{"formula": "orthorhombic FrGdMnSe₃", "sg": "No. 63", "xc": "r²SCAN+rVV10", "atomic volume [Å³ per atom]": 31.4}
{"formula": "hexagonal Y₁₀Bi₃Te₃", "sg": "No. 189", "xc": "r²SCAN+rVV10", "⟨V_Bader⟩(Y) [Å³]": 20.8, "⟨V_Bader⟩(Bi) [Å³]": 40.8, "⟨V_Bader⟩(Te) [Å³]": 38.3}
{"formula": "tetragonal CaMnBi₂", "sg": "No. 129", "xc": "r²SCAN+rVV10", "average Bader charge of Ca [e]": 1.39, "average Bader charge of Mn [e]": 0.53, "average Bader charge of Bi [e]": -0.96}
{"formula": "La2AgIn", "sg": "P4/mmm", "xc": "r2SCAN", "modulus of rigidity (G) [GPa]": 18.1, "Young's modulus [GPa]": 48.7, "Poisson's ratio ν": 0.34, "calculated density [g/cm^3]": 7.08, "bulk modulus under hydrostatic loading [GPa]": 51.5, "A^U": 1.6}
{"formula": "mullite-type PrMn₂O₅", "xc": "r²SCAN+U", "m*_DOS (electrons) [mₑ]": 5.3, "effective conduction band density of states (300 K) [cm^-3]": 3.1e+20, "ΔE to next CB (same spin) [eV]": 0.00, "mh* [mₑ]": 7.5, "valence band DOS mass [mₑ]": 7.4, "effective density of states in the valence band at 300 K [cm^-3]": 5.1e+20}
{"formula": "tetragonal SrAu₄", "sg": "No. 139", "xc": "r2SCAN", "atomic volume [Å³ per atom]": 21.9}
{"formula": "monoclinic EuGa₂Br₈", "sg": "No. 12", "xc": "r²SCAN+rVV10 shifted to the HSE06 gap", "long-wavelength refractive index": 1.77, "high-frequency dielectric constant ε∞": 3.14, "optical constant n at 589 nm": 1.81, "double refraction at long wavelengths": 0.060, "birefringence at 589 nm": 0.078, "direct optical absorption onset E_onset at 1 μm⁻¹ [eV]": 2.71}
{"formula": "trigonal Tl₄Nb₂O₇", "sg": "No. 164", "xc": "r²SCAN+rVV10", "Tl 6s orbital occupancy per atom": 1.7, "Tl 6s-band center vs. VBM (occupied states) [eV]": -3.08, "Tl 6p orbital occupancy per atom": 0.7, "Tl 6p-band center vs. VBM (occupied states) [eV]": -2.84, "Nb 4d orbital occupancy per atom": 2.7, "Nb 4d-band center vs. VBM (occupied states) [eV]": -3.83}
{"formula": "orthorhombic YAgAu", "sg": "No. 63", "xc": "r2SCAN", "density of electronic states at εF [per eV per atom]": 0.36}
{"formula": "TaRhAl2", "sg": "P4/mmm", "xc": "r2SCAN", "Ta 5d orbital occupancy per atom": 4.2, "occupied Ta 5d band center relative to the Fermi level [eV]": -2.45, "Rh 4d orbital occupancy per atom": 8.5, "occupied Rh 4d band center relative to the Fermi level [eV]": -3.42, "Al 3p orbital occupancy per atom": 2.1, "occupied Al 3p band center relative to the Fermi level [eV]": -4.17}
{"formula": "orthorhombic Zr₂NiSi₃", "sg": "No. 69", "xc": "r2SCAN", "reflectance at 450 nm [%]": 50, "reflectance at 550 nm [%]": 50, "reflectance at 633 nm [%]": 51, "reflectance at 650 nm [%]": 51}
{"formula": "triclinic C₁₃H₁₀BrNO", "sg": "No. 2", "xc": "r²SCAN+rVV10", "bulk modulus K [GPa]": 13}
{"formula": "tetragonal ScMg₂Ni", "sg": "No. 139", "xc": "r2SCAN", "ε2^inter(0.5 eV)": 124, "ε2^inter(0.75 eV)": 46, "ε2^inter(1 eV)": 18, "ε2^inter(1.25 eV)": 10, "ε2^inter(1.5 eV)": 9.1, "ε2^inter(2 eV)": 12}
{"formula": "monoclinic Pd₃GaSn", "sg": "No. 11", "xc": "r2SCAN", "density of electronic states at εF [per eV per atom]": 0.28}
{"formula": "hexagonal Zr₂CrFe₃", "sg": "No. 194", "xc": "r2SCAN", "σ_abs/V for a small spherical nanoparticle in water at λ = 400–700 nm [μm²/μm³]": 12, "σ_abs/V for a small spherical nanoparticle in water at λ = 700–1350 nm [μm²/μm³]": 3.5}
{"formula": "hexagonal YPtGe", "sg": "No. 187", "xc": "r2SCAN", "unscreened Drude plasma frequency ħω_p [eV]": 4.81, "lowest of the three principal unscreened plasma energies [eV]": 4.18, "energy of the lowest-lying plasmon [eV]": 13.26, "plasmonic figure of merit −ε′/ε″ at 633 nm": 0.04, "total solar absorptance of an opaque surface [%]": 47, "visible transmittance T_vis at a film thickness of 10 nm [%]": 29}